First-principles data

[DFT-HSE06] MgO (space group Fm-3m), Ga on Mg's site next to N on O's site, charge +1, spin 1/2, about C2v symmetry, nucleus: Mg with 5 O at 2.04 to 2.13 Å and 1 N at 2.17 Å, 2.17 Å from the atom with the most spin, mean of 4 alike (remark: the isotropic part lacks core polarization): principal value of A(²⁵Mg) with the lowest magnitude = 0.67 MHz, ²⁵Mg principal hyperfine coupling constant of intermediate magnitude = 0.69 MHz, largest-magnitude principal value of the ²⁵Mg hyperfine tensor = -2.36 MHz
[B3LYP-D4/C-PCM] first intermediate in the aqueous cleavage of the Si-Ge bond of Si(GeH3)(OH)2-GeH3 (a cluster model of SiGe) by HF with HCl, 3 further explicit waters, etchant at 1 mol/L, its parts already together, associative path; at this point: adduct: angle between the newly formed bond and the leaving-group bond = 95 deg
[DD-r2SCAN] aluminium nitride, substitutional Ti impurity at the Al site next to a substitutional Si impurity at the Al site, in its lowest form at each charge (remark: not checked against measurements): lowest principal value of the defect elastic dipole, q = +1, Fermi energy at the valence-band maximum (expansion positive) = -1.2 eV, second-largest principal value of the elastic dipole tensor Pij at q = +1 with the Fermi level at the valence band edge (positive sign for expansion) = 1.9 eV, largest principal value of the elastic dipole tensor in charge state +1 with the Fermi level at the VBM (positive for lattice expansion) = 4.5 eV
[ωB97M-V/C-PCM//B3LYP-D4 with no outer waters and a literature proton hydration energy] acid ionization of [Cr(C2H8N2)(H2O)4]³⁺ in water to H⁺ and the conjugate base [Cr(C2H8N2)(OH)(H2O)3]²⁺, ligand, in any protonation state: ethylenediamine (remark: the same calculation in ωB97M-V/SMD missed its lab check): ionisation constant pKa at 25 °C = -9.6
[DFT-PBEsol] Mn cluster with 2 atoms on Ag(111), lowest form found, unreacted with the surface (remark: the same calculation in r2SCAN+rVV10 missed its lab check; a cluster changed between flat and heaped in this method; its magnetic state differs between methods): Eb = [n E_adatom/slab − E_cluster/slab − (n − 1) E_slab]/n = 0.12 eV, energy required to detach a single atom from the cluster onto the bare surface as an isolated adatom = 0.23 eV, binding energy per atom relative to free atoms (positive = bound) = 2.42 eV
[B3LYP-D4/C-PCM] the aqueous cleavage of the Cd-Se bond of Cd(OH)(H2O)2-SeH (a cluster model of CdSe) by HBr, 3 further explicit waters, etchant at 1 mol/L, its parts already together, a path on which the metal first binds the new group (remark: this method missed its lab check; the metal has fewer neighbors than in many solids, so may react far more easily than its film; the metal may hold too few waters; ωB97M-V's barriers on metals are below measured ones): increase in Gibbs energy at 25 °C across the pair of points setting the barrier in ωB97M-V = 60.8 kJ/mol
[CCSD(T) with measured sublimation enthalpies and rev-vdW-DF2's formation energy of the solid] reaction Cu(P(CH3)3)(acac)(g) + 2 [AlH(CH3)2]2(g) → CuAl(s) + Al(acac)(CH3)2(g) + 2 Al(CH3)3(g) + P(CH3)3(g) + 2 H2(g), acac: acetylacetonate: change in enthalpy on reaction, ΔH, at 298 K = -1.29 eV
[r2SCAN+rVV10] LaAlO3 glass, reaction La-O + CH3OH → La-OCH3 + H-O of one molecule with one La-O bond, at one 2.79 Å bond picked for a low transition state, with the attacked La bonded to 6 O, and the leaving O to 4 La at angles of 87°, 127° and 130° to the bond, before the molecule comes (remark: a learned potential made the glass): q_Bader(attacked La) = 2.12 e, net Bader charge on the departing O = -1.36 e